First-principles data

| crystal | symmetry | case | theory | remark | result |
|---|---|---|---|---|---|
| ordered Sn0.75Si0.25SSe | P-3m1, No. 164 | - | vdW-DF | doubtful: the gap is so narrow that the bands may be inverted | electron effective mass 0.18 m_0 |
| Na2Zn2CSe | P4mm | +1.2% uniaxial strain along [001] | PBEsol | doubtful | c 7.133 Å; longest Na–neighbour distance in the first coordination sphere 3.066 Å |
| ordered Mg0.25Zn0.75O | I-42m, No. 121 | (001)-plane biaxial strain: -1.5% | PBE | - | E_strain 1.907 meV per atom; avg. in-plane stress (+ = tension) -1.610 GPa |
| NbWSe3Te | P3m1 | - | rVV10 | - | average volume per atom 23.5 Å3/atom |